Calculated properties

[HSE06 on r2SCAN geometries] amorphous phase of InGaZnO₄ (270 K/ps quench), Zn atom (bonded to 4 O at 1.92 to 2.07 Å), defect-free, quenched sample 8 (remark: such values missed their lab check; a learned potential made the glass; the sign means little, as η is near 1): QCC C_Q for Zn-67 = 21.3 MHz
[r2SCAN] non-crystalline In–Ga–Zn oxide with [In]:[Ga]:[Zn] = 1:1:2, Zn atom (bonded to 5 O; 3.86 Å from the defect) at an O vacancy holding one H (charge -1; as H on metal; the missing O was bonded to 1 In, 1 Ga and 2 Zn; nearest metals Zn at 2.0 Å, Ga at 2.0 Å, In at 2.1 Å, Zn at 2.3 Å and Zn at 3.4 Å) (remark: such values missed their lab check; a learned potential made the glass; it may ionize in a larger cell; metals trap two of the electrons, and in HSE06 such forms are almost never as stable as charge +1; the sign means little, as η is near 1): QCC C_Q for Zn-67 = 22.3 MHz, EFG asymmetry parameter η = 0.95
[HSE06 on r2SCAN geometries] non-crystalline In–Ga–Zn oxide with [In]:[Ga]:[Zn] = 3:1:1, Zn atom (bonded to 4 O; 3.79 Å from the defect) at interstitial H (charge -1; as H on metal; nearest metals In at 1.9 Å, In at 2.0 Å, In at 2.7 Å, Zn at 2.9 Å and In at 3.2 Å) (remark: such values missed their lab check; a learned potential made the glass; usually not the lowest form at this charge; includes a lasting rearrangement of the glass): QCC C_Q for Zn-67 = 21.8 MHz
[LAK on r2SCAN geometries] non-crystalline In-Zn oxide of metal composition In:Zn = 1:1, Zn atom (bonded to 4 O; to 5 O without the defect; 3.51 Å from the defect) at an O vacancy holding two H (charge +2; as one H on metal and a hydroxyl; the missing O was bonded to 4 In; nearest metals In at 1.9 Å, In at 2.2 Å, In at 2.3 Å, In at 2.3 Å and Zn at 3.5 Å) (remark: such values missed their lab check; a learned potential made the glass): QCC C_Q for Zn-67 = 19.3 MHz
[HSE06 on r2SCAN geometries] non-crystalline In–Ga–Zn oxide with [In]:[Ga]:[Zn] = 2:1:2, Zn atom (bonded to 4 O; 3.93 Å from the defect) at interstitial H (charge -1; as H on metal; nearest metals Zn at 1.5 Å, Zn at 1.9 Å, Zn at 2.3 Å, In at 2.7 Å and Zn at 3.3 Å) (remark: such values missed their lab check; a learned potential made the glass; usually not the lowest form at this charge; includes a lasting rearrangement of the glass): QCC C_Q for Zn-67 = -11.1 MHz
[r2SCAN] non-crystalline In–Ga–Zn oxide with [In]:[Ga]:[Zn] = 4:1:1, Zn atom (bonded to 5 O; to 6 O without the defect; 3.84 Å from the defect) at an O vacancy holding one H (charge +1; as H on metal; the missing O was bonded to 4 In; nearest metals In at 2.0 Å, In at 2.3 Å, In at 2.6 Å, In at 2.6 Å and In at 3.5 Å) (remark: such values missed their lab check; a learned potential made the glass): QCC C_Q for Zn-67 = 15.2 MHz, EFG asymmetry parameter η = 0.61
[r2SCAN] amorphous Ga-Zn oxide (Ga:Zn = 1:1), Zn atom (bonded to 4 O; 3.28 Å from the defect) at interstitial H (charge -1; as a hydroxyl; nearest metals Zn at 2.3 Å, Ga at 2.3 Å, Ga at 2.5 Å, Ga at 3.2 Å and Zn at 3.3 Å) (remark: such values missed their lab check; a learned potential made the glass; it may ionize in a larger cell; metals trap two of the electrons, and in HSE06 such forms are almost never as stable as charge +1; includes a lasting rearrangement of the glass): QCC C_Q for Zn-67 = -4.0 MHz, EFG asymmetry parameter η = 0.87
[HSE06 on r2SCAN geometries] non-crystalline In–Ga–Zn oxide with [In]:[Ga]:[Zn] = 2:1:1, Zn atom (bonded to 4 O; 3.43 Å from the defect) at interstitial H (charge -1; as H on metal; nearest metals In at 1.8 Å, Ga at 2.4 Å, In at 2.6 Å, In at 3.2 Å and Zn at 3.4 Å) (remark: such values missed their lab check; a learned potential made the glass; usually not the lowest form at this charge; includes a lasting rearrangement of the glass): QCC C_Q for Zn-67 = 27.2 MHz
[LAK on r2SCAN geometries] amorphous In-Ga-Zn oxide (In:Ga:Zn = 1:2:1), Zn atom (bonded to 5 O; 2.73 Å from the defect) at interstitial H (charge -1; as a hydroxyl; nearest metals Zn at 2.4 Å, Ga at 2.5 Å, Zn at 2.6 Å, Ga at 2.7 Å and Zn at 2.7 Å) (remark: such values missed their lab check; a learned potential made the glass; it may ionize in a larger cell; metals trap two of the electrons, and in HSE06 such forms are almost never as stable as charge +1): QCC C_Q for Zn-67 = 16.4 MHz
[r2SCAN with semicore states] non-crystalline In–Ga–Zn oxide with [In]:[Ga]:[Zn] = 2:3:1, Zn atom (bonded to 5 O at 1.95 to 2.29 Å), defect-free, quenched sample 2 (remark: such values missed their lab check; a learned potential made the glass): QCC C_Q for Zn-67 = -23.3 MHz
[LAK on r2SCAN geometries] non-crystalline In–Ga–Zn oxide with [In]:[Ga]:[Zn] = 5:1:3, Zn atom (neighbours O at 1.89, 1.94, 1.99 and 2.02 Å; nearest metal Ga at 3.05 Å; 3.98 Å from the defect) at an O vacancy (charge +2; the missing O was bonded to 3 In and 1 Zn; nearest metals Zn at 2.1 Å, In at 2.5 Å, In at 2.8 Å, In at 2.9 Å and Zn at 3.2 Å) (remark: such values missed their lab check; a learned potential made the glass; includes a lasting rearrangement of the glass; the sign means little, as η is near 1): QCC C_Q for Zn-67 = -18.7 MHz, EFG asymmetry parameter η = 0.94
[HSE06 on r2SCAN geometries] non-crystalline In-Zn oxide of metal composition In:Zn = 1:3, Zn atom (bonded to 4 O; 4.00 Å from the defect) at interstitial H (charge -1; as H on metal; nearest metals Zn at 1.7 Å, Zn at 1.7 Å, In at 2.6 Å, Zn at 2.8 Å and Zn at 3.0 Å) (remark: such values missed their lab check; a learned potential made the glass; usually not the lowest form at this charge; includes a lasting rearrangement of the glass): QCC C_Q for Zn-67 = 12.6 MHz
[LAK on r2SCAN geometries] non-crystalline In–Ga–Zn oxide with [In]:[Ga]:[Zn] = 5:1:6, Zn atom (bonded to 4 O at 1.89 to 1.99 Å) (the lower in coupling of 2 such), defect-free, quenched sample 3 (remark: such values missed their lab check; a learned potential made the glass): QCC C_Q for Zn-67 = -18.6 MHz
[r2SCAN] non-crystalline In-Zn oxide of metal composition In:Zn = 1:5, Zn atom (bonded to 4 O; 2.57 Å from the defect) at interstitial H (charge -1; as a hydroxyl; nearest metals In at 2.3 Å, Zn at 2.4 Å, Zn at 2.5 Å, Zn at 2.5 Å and Zn at 2.6 Å) (remark: such values missed their lab check; a learned potential made the glass; metals trap two of the electrons, and in HSE06 such forms are almost never as stable as charge +1): QCC C_Q for Zn-67 = -20.6 MHz, EFG asymmetry parameter η = 0.32
[r2SCAN] amorphous In-Zn oxide (In:Zn = 1:2), Zn atom (bonded to 4 O at 1.88 to 2.05 Å), defect-free, quenched sample 2 (remark: such values missed their lab check; a learned potential made the glass): QCC C_Q for Zn-67 = -26.3 MHz, EFG asymmetry parameter η = 0.56
[HSE06 on r2SCAN geometries] non-crystalline In–Ga–Zn oxide with [In]:[Ga]:[Zn] = 4:2:3, Zn atom (bonded to 4 O; 3.69 Å from the defect) at an O vacancy holding one H (charge +1; as H on metal; the missing O was bonded to 1 In, 1 Ga and 2 Zn; nearest metals Zn at 1.8 Å, Zn at 2.1 Å, In at 2.5 Å, Ga at 2.9 Å and Zn at 3.4 Å) (remark: such values missed their lab check; a learned potential made the glass): QCC C_Q for Zn-67 = 25.5 MHz
[HSE06 on r2SCAN geometries] non-crystalline Ga-Zn oxide of metal composition Ga:Zn = 1:5, Zn atom (bonded to 5 O; to 4 O without the defect; 3.83 Å from the defect) at an O vacancy holding one H (charge -1; as H on metal; the missing O was bonded to 4 Zn; nearest metals Zn at 1.8 Å, Zn at 1.8 Å, Zn at 2.2 Å, Zn at 2.7 Å and Zn at 3.3 Å) (remark: such values missed their lab check; a learned potential made the glass; metals trap two of the electrons, and in HSE06 such forms are almost never as stable as charge +1): QCC C_Q for Zn-67 = 21.8 MHz
[r2SCAN] non-crystalline Ga-Zn oxide of metal composition Ga:Zn = 2:1, Zn atom (bonded to 3 O; 3.70 Å from the defect) at an O vacancy (charge +2; the missing O was bonded to 1 Ga and 2 Zn; nearest metals Ga at 1.9 Å, Zn at 2.9 Å, Ga at 2.9 Å, Zn at 3.0 Å and Zn at 3.1 Å) (remark: such values missed their lab check; a learned potential made the glass): QCC C_Q for Zn-67 = 58.2 MHz, EFG asymmetry parameter η = 0.18
[r2SCAN] amorphous In-Ga-Zn oxide (In:Ga:Zn = 1:3:6), Zn atom (bonded to 3 O and 1 H; to 4 O without the defect; 2.15 Å from the defect) at an O vacancy holding two H (charge +2; as one H on metal and a hydroxyl; the missing O was bonded to 1 In, 1 Ga and 2 Zn; nearest metals Ga at 1.9 Å, Zn at 2.0 Å, Zn at 2.2 Å, In at 3.1 Å and Ga at 3.5 Å) (remark: such values missed their lab check; a learned potential made the glass): QCC C_Q for Zn-67 = 45.1 MHz, EFG asymmetry parameter η = 0.11
[r2SCAN] amorphous In-Ga-Zn oxide (In:Ga:Zn = 1:3:2), Zn atom (bonded to 4 O; 2.44 Å from the defect) at interstitial H (charge -1; as H on metal; nearest metals Zn at 1.7 Å, Zn at 1.7 Å, Zn at 2.4 Å, Zn at 3.1 Å and In at 3.1 Å) (remark: such values missed their lab check; a learned potential made the glass; usually not the lowest form at this charge): QCC C_Q for Zn-67 = 16.1 MHz, EFG asymmetry parameter η = 0.38
[LAK on r2SCAN geometries] non-crystalline In–Ga–Zn oxide with [In]:[Ga]:[Zn] = 1:4:1, Zn atom (bonded to 5 O; 3.47 Å from the defect) at an O vacancy (charge 0; the missing O was bonded to 3 Ga; nearest metals Ga at 1.5 Å, Ga at 1.7 Å, Ga at 2.3 Å, Ga at 3.1 Å and Zn at 3.1 Å) (remark: such values missed their lab check; a learned potential made the glass): QCC C_Q for Zn-67 = -15.7 MHz